First-principles data

Q: What does MACE-MPA-0 (machine-learned potential) give for LaCoBi2 (P4/nmm)?
A: The cell volume per atom is 26.3 Å^3/atom.